First-principles data

With rVV10, we obtain for Ta$_{3}$Mo$_{2}$WN$_{6}$ (space group P3) (remark: doubtful: it includes the strain energy of another functional's geometry) a formation enthalpy of -0.7 eV per atom.

Calculations on the (11$\bar{2}$0) surface of MnBi (space group P6$_{3}$/mmc) (film thickness 6.3 Å) with MS2 (remark: doubtful: it includes the strain energy of another functional's geometry) yield a surface energy σ of 1.0 J/m^2.

With PBEsol, we obtain for In2NS (space group R-3m) a DOS within ~0.4 eV of E$_{F}$ of 0.247 states/eV per atom.

Calculations on ordered Al$_{0.5}$Ga$_{0.5}$VSe$_{4}$ (space group C2) with r²SCAN (remark: doubtful) yield a directionally averaged hole effective mass (harmonic mean) of 0.560 m_0.

With PBE+D3(BJ), we obtain for the Bi$_\text{Pb}$ defect in 4H-PbI$_{2}$ (1 of 8 replaced) a substitution energy of 1.8 eV.

Calculations on spinel CdCr$_{2}$S$_{4}$ (space group Fd$\bar{3}$m) with WC yield a theoretical energy band gap of 0.4 eV. Experimentally, it has an optical gap of 1.6 eV (spinel, 300 K, approximate).

Calculations on the neutral V$_\text{Sc}$ defect in ScAlCS (space group Pmm2) (pure-element reservoirs, 32-atom supercell) with PBEsol (remark: doubtful: it includes the strain energy of another functional's geometry) yield a defect formation energy of 6.1 eV.

Calculations on ordered Mg$_{0.5}$Zn$_{0.5}$SnO$_{3}$ (space group R3) with rigid-ion Morse (force field) yield a Voigt–Reuss–Hill shear modulus of 64.36 GPa, a Young's modulus (Voigt–Reuss–Hill average) of 168.8 GPa, an elastic constant C$_{11}$ of 288.3 GPa, an elastic constant C$_{12}$ of 115.1 GPa, an elastic constant C$_{13}$ of 81.45 GPa and an elastic constant C$_{33}$ of 228.0 GPa.

With PBE, we obtain for the (100) surface of PtNiSi$_{2}$ (space group Pmn2$_{1}$) (film thickness 5.3 Å) a DOS within ~0.2 eV of E$_{F}$ of 0.476 states/eV per atom.

Calculations on the (010) surface of ordered Hf$_{0.5}$Ti$_{0.5}$O$_{2}$ (space group P2$_{1}$/m) (film thickness 5.8 Å) with HSEsol yield a theoretical energy band gap of 5.8 eV. Experimentally, Hf0.5Ti0.5O2 (orthorhombic, Pbcn) has an optical gap of 3.42 eV (film, annealed, indirect allowed transition, XPS Hf:Ti 0.38:0.62, optical absorption).

With PBE, we obtain for the (100) surface of Na$_{3}$WMo$_{2}$O$_{6}$ (space group C2/m) (film thickness 15.2 Å) a surface energy σ of 1.2 J/m^2.

Calculations on the neutral V$_\text{S}$ defect (site 3 of 3) in ordered ZrSnS$_{2.5}$Se$_{1.5}$ (space group Cm) (pure-element reservoirs, 24-atom supercell) with SCAN (remark: doubtful: it includes the strain energy of another functional's geometry) yield a defect formation energy of 1.5 eV.

With HSE06@PBE, we obtain for an atomically thin sheet of ordered BiSbSe$_{0.5}$Te$_{2.5}$ (space group Pm) (layer number N = 1) a theoretical energy band gap of 1.2 eV.

With rev-vdW-DF2, we obtain for the As$_\text{Si}$ defect in ScZnSi (space group P$\bar{6}$m2) (1 of 12 replaced) a DOS within ~0.4 eV of E$_{F}$ of 0.483 states/eV per atom.

Calculations on BiScSb$_{2}$Se$_{2}$Te$_{4}$ (space group Pm) with PBE yield a formation enthalpy of -0.5 eV per atom.

Calculations on an atomically thin sheet of GaTe with PBE+D3 yield an electron affinity of 3.5 eV.

Calculations on a slab model of the (100) surface of Pd$_{3}$In (~8 Å thick ({110} of the parent tetragonal lattice)) with PBE yield a work function of 4.5 eV.

With r²SCAN, we obtain for the neutral Zn$_\text{Mg}$ defect (site 2 of 2) in ordered Mg$_{0.75}$Zn$_{0.25}$O (space group Cmmm) (supercell of 32 atoms) an average outward movement of the atoms coordinating the defect site of 0.023 Å and a largest displacement of a host atom of 0.023 Å.

With PBE, we obtain for the (10$\bar{1}$0) surface of SiC (space group P6$_{3}$/mmc) (film thickness 12.4 Å) a work function of 5.9 eV. When SiC (phase not stated) is measured, the work function is 3.5 eV (effective Richardson value, thermionic emission).

With r²SCAN, we obtain for the (010) surface of TaWMoP$_{3}$ (space group Amm2) (film thickness 6.5 Å) a DOS within ~0.2 eV of E$_{F}$ of 0.650 states/eV per atom.

Calculations on the (001) surface of B20 MnSi (film thickness 6.7 Å) with PBEsol yield an average nearest-neighbor distance of 2.325 Å, a vertical distance between the film's topmost and bottommost nuclei of 5.264 Å and a min. internuclear distance of 2.305 Å.

Calculations on the neutral S$_\text{Se}$ defect (site 2 of 2) in ordered ZnS$_{0.5}$Se$_{0.5}$ (space group P3m1) (supercell of 32 atoms) with PBE yield an average outward movement of the atoms coordinating the defect site of -0.080 Å and a largest displacement of a host atom of 0.093 Å.

With HSE06@PBE, we obtain for the (010) surface of Al$_{4}$As$_{3}$F$_{3}$ (space group Cm) (film thickness 5.9 Å) a theoretical minimum direct energy gap of 1.946 eV.

Calculations on the (010) surface of SnSiGe (space group Cm) (8.4 Å thick hydrogen-passivated film) with PBE0 yield a theoretical energy band gap of 2.5 eV.

Calculations on the neutral Cd$_\text{Zn}$ defect (site 1 of 2) in Mg$_{3}$CdZn$_{2}$O$_{6}$ (space group P3m1) (supercell of 36 atoms) with r²SCAN yield an average outward movement of the atoms coordinating the defect site of 0.187 Å and a largest displacement of a host atom of 0.198 Å.

With PBEsol+D3(BJ), we obtain for the (100) surface of B$_{2}$Te$_{5}$ (space group I4/m) (film thickness 7.6 Å) an ionisation energy of 4.7 eV.

With revPBE, we obtain for the neutral V$_\text{Si}$ defect (site 4 of 4) in ordered Zr$_{0.5}$Ti$_{0.5}$Si$_{2}$ (space group Amm2) (supercell of 30 atoms) a DOS within ~0.4 eV of E$_{F}$ of 0.298 states/eV per atom.

Calculations on a (100)-oriented α-CdSO4 surface (space group Pmn21) (13.0 Å film) with PBE yield an ionisation energy of 7.5 eV.

With PBE, we obtain for the (110) surface of L10 TiAl (film thickness 8.0 Å) a work function of 4.0 eV.

Calculations on the (010) surface of herzenbergite (SnS) (film thickness 6.0 Å) with LDA (remark: doubtful) yield an electron affinity of 4.3 eV. Experiment gives SnS (Pnma) an electron affinity of 3.65 eV (single crystal, 300 K, XPS and IPES).

With PET-OMat-S (machine-learned potential), we obtain for TaWMo2 (space group P2/m) a bulk modulus K of 249 GPa.

Calculations on the neutral V$_\text{Al}$ defect (site 1 of 2) in LaAlO$_{3}$ (space group Cmcm) (supercell of 30 atoms) with HSE06@PBE yield a theoretical widest band gap in the vicinity of the Fermi level of 3.752 eV, a theoretical HOMO-LUMO energy gap ΔE$_{HL}$ of 1.421 eV, a net spin magnetisation per cell of 3 μ_B and a maximum atom-resolved spin moment of 0.446 μ_B. In the lab, undoped LaAlO3 (amorphous) shows a band gap of 5.6 eV.